Calculated properties

tetragonal CoNi3Cu2Al6 in P4mm by PET-OMat-S (machine-learned potential) -> arithmetic mean of the Voigt and Reuss shear moduli 52.75 GPa, Young's modulus E in the Hill approximation 141.1 GPa, stiffness matrix element C11 176.9 GPa, stiffness matrix element C12 127.2 GPa, stiffness matrix element C13 133.7 GPa, stiffness matrix element C33 158.5 GPa